Calculated properties

[HSE06] Sr2PtAg in R3m: theoretical band gap Eg = 0.0 eV
[HISS] HgCr₂O₄ in I4₁/amd, -2% biaxial strain in the (100) plane: theoretical band gap Eg = 3.7 eV
[PBEsol+D3(BJ)] La₂PbI₂ in R3̄m, -0.5% biaxial strain in the (001) plane: theoretical band gap Eg = 0.2 eV
[HSE06] Cs₃AlF₆ in I4/mmm: theoretical band gap Eg = 7.8 eV
[rev-vdW-DF2] Ti₂NbSe₃Te₃ in P3m1: theoretical band gap Eg = 0.0 eV
[PBEsol] Y₂Zn₂Cu in C2/m: theoretical band gap Eg = 0.0 eV
[HSE06+D3(BJ)] C₉H₅N in P1̄, +1.5% biaxial strain in the (010) plane (remark: doubtful: the cell may not be fully relaxed): theoretical band gap Eg = 3.8 eV
[mBEEF] PdNi3Ge2 in P4mm: theoretical band gap Eg = 0.0 eV
[r2SCAN] Pb3Zn4Te7 in Cm: theoretical band gap Eg = 1.0 eV
[vdW-DF-C09] ZnIrH6 in R-3: theoretical band gap Eg = 0.0 eV
[r2SCAN] GaAs in Cmcm, on the lattice of InAs: theoretical band gap Eg = 0.0 eV; vs measured: unstrained GaAs (cubic, F-43m): band gap = 1.4 eV (298 K)
[r2SCAN+D3(BJ)] SnTeS₄ in P1̄: theoretical band gap Eg = 0.8 eV
[rev-vdW-DF2] Pd₅SnTe₂ in I4/mmm, -1% biaxial strain in the (001) plane: theoretical band gap Eg = 0.0 eV
[BEEF-vdW] Mn₃Fe₂Co₂ in R3m, +0.5% biaxial strain in the (0001) plane: theoretical band gap Eg = 0.0 eV
[PBEsol+DMFT] Fe2Ni in Immm: theoretical band gap Eg = 0.0 eV
[HSE06] PtLi₇ in Fm3̄m, +3% biaxial strain in the (001) plane: theoretical band gap Eg = 0.0 eV
[HSE03] Ag₈In₃Sn in R3m: theoretical band gap Eg = 0.0 eV
[r2SCAN] Mg4Pd3In in P4/mmm, +1.2% uniaxial strain along [001]: theoretical band gap Eg = 0.0 eV
[PBEsol] LaPtGaN in P4/nmm, +2.4% uniaxial strain along [100]: theoretical band gap Eg = 0.0 eV
[HSE06] Y₄SnN₅ in I4/m: theoretical band gap Eg = 0.0 eV
[HSE06] ScCu₂Zn in P4/mmm: theoretical band gap Eg = 0.0 eV
[r2SCAN50] InGa7Te3Se5 in P3m1, +3% biaxial strain in the (0001) plane: theoretical band gap Eg = 2.7 eV
[r2SCAN] AgCu3S2 in R-3m, on the lattice of NaCu3S2: theoretical band gap Eg = 0.0 eV
[PBEsol] Sc₂TiNbGe₂ in P4̄m2, +3% biaxial strain in the (001) plane: theoretical band gap Eg = 0.0 eV